Task: estimate the HSE06 result for Va_Ga-mediated Al_Ga diffusion in β-gallium oxide (C2/m, no. 12) (path: the lowest for long-range travel along one line, charge -3) (remark: depends on the cell's size; not checked against measurements).
Answer: migration barrier 2.30 eV

Q: What does RPBE give for the rhodium vacancy defect at the (210)-oriented surface of CsCl-type RhAl terminated by aluminum atoms (lowest-energy termination, no surface reconstruction) (remark: the same calculation in r2SCAN missed its lab check on pure metals' adatoms)?
A: The migration barrier (along [001]) is 1.73 eV and the activation energy of diffusion, formation plus migration (along [001], stoichiometric crystal at 300 °C) is 2.59 eV.

Task: estimate the PBEsol result for V_CuV_Al in orthorhombic Cu-Al compound Cu3Al (Pmmn, no. 59) (with b the longer of the a and b axes) (remark: the same calculation in r2SCAN missed its lab check on diffusion in compounds; its lowest form is 2 × Cu vacancy plus Cu on Al's site; a lower path may exist).
Answer: migration barrier (along a) 1.11 eV, activation energy of diffusion, formation plus migration (along a, stoichiometric crystal at 300 °C) 3.49 eV, migration barrier counted from the lowest metastable state on its path (along a) 0.79 eV, saddle-point energy relative to the unreconstructed defect (along a) 0.87 eV, migration barrier (along b) 1.12 eV and activation energy of diffusion, formation plus migration (along b, stoichiometric crystal at 300 °C) 3.50 eV

Q: What does r²SCAN give for diffusion of the Si vacancy along the Σ5 (310)[001] symmetric tilt grain boundary in fluorite CoSi2 (remark: not checked against measurements)?
A: The migration barrier (along [001]) is 1.83 eV, the migration barrier (along [1-30]) is 2.36 eV, the migration barrier in the easiest direction minus the bulk's is -0.08 eV and the migration barrier in the easiest direction minus the bulk's, plus the segregation energy is -1.89 eV.

Task: estimate the r²SCAN result for vacancy-mediated Cu diffusion in tetragonal titanium aluminum nitride (TiAlN2) (I4_1/amd, no. 141) (ordered alloy, substitutional on the N site, paired with a N vacancy) (remark: not checked against measurements; activation energies built on it missed their lab check).
Answer: migration barrier (in all three dimensions) 3.70 eV and top of the highest hop in which the guest moves (above the lowest guest-vacancy pair) 1.78 eV

Q: What does optB86b-vdW on r²SCAN geometries give for vacancy-mediated Cu diffusion in cubic niobium carbide (NbC) (Fm-3m, no. 225) (replacing niobium, with a niobium-site vacancy as its partner) (remark: not checked against measurements; activation energies built on it missed their lab check)?
A: The migration barrier (in all three dimensions) is 3.92 eV and the top of the highest hop in which the guest moves (above the lowest guest-vacancy pair) is 0.29 eV.

Q: What does r²SCAN give for an adsorbed Al atom on the mixed Al–Li termination of L1_2-ordered Al3Li(110) (outermost atoms shifted to the lowest-energy configuration found without enlarging the as-cut cell) (remark: this method missed its lab check on pure metals' adatoms; its lowest form is Al on Li's site plus Li adatom; this form of the face wouldn't be stable in equilibrium)?
A: The migration barrier (along [001]) is 0.19 eV, the activation energy of diffusion, formation plus migration (along [001], stoichiometric crystal at 300 °C) is 0.68 eV, the migration barrier counted from the lowest metastable state on its path (along [001]) is 0.09 eV, the saddle-point energy relative to the unreconstructed defect (along [001]) is 0.09 eV, the migration barrier (across [001]) is 0.50 eV and the activation energy of diffusion, formation plus migration (across [001], stoichiometric crystal at 300 °C) is 0.99 eV.

Task: estimate the RPBE result for Y on Si's site paired with one Si vacancy in YSi (Cmcm) (remark: the same calculation in r2SCAN missed its lab check on diffusion in compounds; a lower path may exist).
Answer: migration barrier (along b) 3.82 eV and activation energy of diffusion, formation plus migration (along b, stoichiometric crystal at 300 °C) 8.73 eV

Q: What does PBEsol give for diffusion of the Si self-interstitial along the coincidence interface of tetragonal MoSi2(110) with N-terminated WC-type TaN(0001) (4:9 lattice match, 0.1° rotation, strains of 2.8% and 2.5% in TaN) (remark: the same calculation in r2SCAN missed its lab check; an idealized interface)?
A: The migration barrier (along [-111]) is 1.18 eV, the migration barrier (in the plane, perpendicular to [-111]) is 1.18 eV, the migration barrier in the easiest direction minus the bulk's is 0.77 eV and the migration barrier in the easiest direction minus the bulk's, plus the segregation energy is -5.75 eV.

Task: estimate the PBEsol result for an Al self-interstitial (Al_i) in trigonal Cu-Al compound Cu2Al3 (P-3m1, no. 164) (remark: the same calculation in r2SCAN missed its lab check on diffusion in compounds).
Answer: migration barrier (in the basal plane) 0.51 eV, activation energy of diffusion, formation plus migration (in the basal plane, stoichiometric crystal at 300 °C) 1.85 eV, migration barrier (along c) 0.59 eV and activation energy of diffusion, formation plus migration (along c, stoichiometric crystal at 300 °C) 1.93 eV

Task: estimate the HSE06 result for S migration by the vacancy mechanism in wurtzite AlN (P63mc) (path: the lowest for long-range travel within one plane, on N's site, paired with a vacancy of N, charge +2) (remark: the pair may not be bound; not checked against measurements).
Answer: migration barrier 4.76 eV

Task: estimate the PBEsol result for an Al self-interstitial (Al_i) in cubic Al-La compound Al2La (Fd-3m, no. 227) (remark: the same calculation in r2SCAN missed its lab check on diffusion in compounds).
Answer: migration barrier 0.14 eV and activation energy of diffusion, formation plus migration (stoichiometric crystal at 300 °C) 3.42 eV